DFT results

(110)-oriented Cs2SiF6 surface (Fm-3m, no. 225), thickness t = 6.3 Å | r²SCAN+rVV10 | electron affinity χ: 0.76 eV